{"formula": "cubic CsHgCl₃", "case": "neutral Hg vacancy defect, supercell of 40 atoms", "xc": "PBE", "theoretical maximum bandgap in the neighbourhood of the Fermi energy [eV]": 1.243, "theoretical E_gap (HOMO-LUMO) [eV]": 0.000}
{"formula": "WPtPd", "sg": "Imm2", "xc": "EAM (force field)", "V/N [Å³/atom]": 16}
{"formula": "Au", "case": "(111) film, about 12 Å thick, with Pt for the outermost Au", "xc": "LDA", "WF [eV]": 6.2}
{"formula": "W₇Ta", "sg": "P4̄m2, tetragonal", "xc": "LDA", "theoretical VBM–CBM gap [eV]": 0.0}
{"formula": "FePt2Ni", "sg": "P4/mmm", "case": "(110) surface, 3.8 Å film", "xc": "PET-OMat-S (machine-learned potential)", "surface energy per unit area [J/m²]": 2.1}
{"formula": "CuNi₂I₆", "sg": "C2/m, monoclinic", "xc": "HSEsol", "remark": "not the ground state", "magnetic moment [μ_B/atom]": 0.4}
{"formula": "ordered Sc₀.₅In₀.₅N", "sg": "P2/m, monoclinic", "xc": "PBEsol", "hole effective mass (harmonic mean over directions) [m_e]": 0.597}
{"formula": "(112̄0) SrMg₂N₂ surface", "sg": "P3̄m1, trigonal", "case": "7.3 Å thick layer", "xc": "HSE06", "VBM depth below vacuum [eV]": 3.9}
{"formula": "Al2Cu", "sg": "Immm", "case": "(001) surface, 16.6 Å film", "xc": "PBEsol", "surface energy per unit area [J/m²]": 1.1}
{"formula": "Sc3AlGa2N6", "sg": "C2/m", "xc": "PBEsol", "remark": "doubtful: it includes the strain energy of another functional's geometry", "ΔHf [eV atom⁻¹]": -1.3}
{"formula": "α-AlF₃", "sg": "R3̄c, rhombohedral", "case": "neutral interstitial F, 32-atom supercell, Al-rich conditions", "xc": "LDA", "remark": "doubtful: it includes the strain energy of another functional's geometry", "ΔEf [eV]": 6.4}
{"formula": "ordered Sn₀.₅Ge₀.₅Se₀.₅Te₀.₅", "sg": "Pmc2₁, orthorhombic", "case": "2D form, 1-layer", "xc": "rev-vdW-DF2", "ΔHf [eV atom⁻¹]": -0.1}
{"formula": "W2SnMoS6Se2", "case": "sheet", "xc": "PBE", "remark": "doubtful", "WF [eV]": 5.6}
{"formula": "ordered InP₀.₅Sb₀.₅", "sg": "R3m, rhombohedral", "xc": "revPBE+D3(BJ)", "average DOS within approximately ±0.2 eV of the Fermi level [states/eV per atom]": 0.053}
{"formula": "orthorhombic MgGeN2", "sg": "Pna21", "xc": "MACE-MPA-0+D3(BJ) (machine-learned potential)", "ΔHf [eV atom⁻¹]": -0.8}
{"formula": "LaY₃O₆", "sg": "P3m1, trigonal", "case": "substitutional Zr impurity at the Y site (site 1 of 3), sublattice concentration 1/12", "xc": "r²SCAN+D3(BJ)-ATM", "theoretical maximum bandgap in the neighbourhood of the Fermi energy [eV]": 4.271, "theoretical E_gap (HOMO-LUMO) [eV]": 0.000}
{"formula": "Cs₂AgCuO₂", "sg": "C2/m, monoclinic", "xc": "revPBE", "remark": "doubtful: it includes the strain energy of another functional's geometry", "ΔHf [eV atom⁻¹]": -0.9}
{"formula": "ZrCuSiP", "sg": "P4/nmm, tetragonal", "case": "neutral P vacancy defect, supercell of 32 atoms", "xc": "PBEsol", "average DOS within approximately ±0.4 eV of the Fermi level [states/eV per atom]": 0.217}
{"formula": "(100) TaNiSi₂ surface", "sg": "Pmn2₁, orthorhombic", "case": "8.2 Å thick layer", "xc": "PBE", "average nearest-neighbor distance [Å]": 2.399, "vertical distance between the film's topmost and bottommost nuclei [Å]": 6.465, "minimum distance between any two atoms [Å]": 2.303}
{"formula": "Janus PtSSe", "sg": "P3m1, trigonal", "case": "2D form, 1-layer", "xc": "PBE+D3(BJ)", "remark": "doubtful", "conduction band minimum below the vacuum level [eV]": 4.8}
{"formula": "(010) ordered Mg₀.₅Zn₀.₅O surface", "sg": "Pmc2₁, orthorhombic", "case": "11.2 Å thick layer", "xc": "optB88-vdW", "conduction band minimum below the vacuum level [eV]": 3.2}
{"formula": "CuP2", "sg": "P21/c", "case": "neutral P vacancy (4-fold site), 24-atom cell", "xc": "r2SCAN", "mean outward NN displacement Δr around the defect [Å]": 0.035, "largest atomic shift in the host crystal [Å]": 0.508}
{"formula": "Au4Ag", "sg": "R-3m", "xc": "PET-OMat-S (machine-learned potential)", "c44 [GPa]": 9.53, "Poisson's ratio (Voigt–Reuss–Hill average)": 0.458, "polycrystalline P-wave velocity [km/s]": 2.882, "transverse wave speed cT in a polycrystalline solid [km/s]": 0.802, "Debye temperature ΘD from the average sound velocity [K]": 104.1}
{"formula": "WTiO₄", "sg": "I4̄m2, tetragonal", "xc": "WC", "average DOS within approximately ±0.2 eV of the Fermi level [states/eV per atom]": 0.298}